In$_{4}$AlGa$_{3}$P$_{6}$As$_{2}$ (Pm, #6), -1.6% (001) biaxial strain; HSE06@PBE; computed minimum direct band gap: 0.864 eV